We ran transition-state theory on HSE06-D3(BJ)//r2SCAN+rVV10 with a ωB97M-V cluster correction on the reaction Si-H* + Si2Cl6 → Si-Cl* + SiH(SiCl3)Cl2 (ligand's swap with surface hydrogen; SiCl3 = trichlorosilyl) on Si(100)-(2×1), with one H on each dimer atom (1.18 nm² cell) (remark: not checked against measurements) and found that its log10 of the number of barrier crossings per second per free site from the gas at 1 Torr and 100 °C is -13.9, its log10 of the number of barrier crossings per second per free site from the gas at 1 Torr and 200 °C is -10.9, its log10 of the number of barrier crossings per second per free site from the gas at 1 Torr and 300 °C is -8.9, its log10 of the number of barrier crossings per second per free site from the gas at 1 Torr and 400 °C is -7.5, its log10 of the first-order rate constant in s⁻¹ for barrier crossing from the adsorbed state at 100 °C is -9.7 and its log10 of the first-order rate constant in s⁻¹ for barrier crossing from the adsorbed state at 200 °C is -5.0.

When the reaction SiH2Cl2(g) → SiH2Cl* + Cl* (dissociative adsorption) at two bonded surface atoms (bare Ge and bare Ge) on otherwise hydrogen-terminated Si(110) surface (lateral cell area of 1.25 nm²) is calculated with transition-state theory on r2SCAN+rVV10 (remark: this method missed its lab check on barriers), the log10 of the number of barrier crossings per second per free site from the gas at 1 Torr, 400 °C is 0.5, the log10 of the number of barrier crossings per second per free site from the gas at 1 Torr, 600 °C is 0.7, the log10 of the number of barrier crossings per second per free site from the gas at 1 Torr, 800 °C is 0.8, the log10 of the number of barrier crossings per second per free site from the gas at 1 Torr, 1000 °C is 1.0, the log₁₀ of the first-order rate constant for reaction from the adsorbed state, in s⁻¹, at 400 °C is 8.9 and the log₁₀ of the first-order rate constant for reaction from the adsorbed state, in s⁻¹, at 600 °C is 9.5.

We ran transition-state theory on RPBE//r2SCAN+rVV10 on the etch step (*O)3SiF + CF4(g) → (*O)2SiF2 + *OCF3 (CF4 breaking the Si-O back bond) on noncrystalline SiO₂ surface with 4.1 OH per 100 Å² (at the silicon atom that originally has one 1.56 Å Si-F bond and 1.61, 1.62 and 1.63 Å Si-O bonds, losing the 1.63 Å bond, 1.45 nm² per cell) (remark: r2SCAN+rVV10 missed its lab check on barriers; one patch of a glass that a learned potential made; one site of one small amorphous model; the surface is metastable, as it has a lower form) and found that its decadic logarithm of the barrier-crossing frequency per vacant site in s⁻¹ from the gas at 1 Torr and 25 °C is -54.9, its decadic logarithm of the barrier-crossing frequency per vacant site in s⁻¹ from the gas at 1 Torr and 250 °C is -30.4 and its decadic logarithm of the barrier-crossing frequency per vacant site in s⁻¹ from the gas at 1 Torr and 600 °C is -17.1.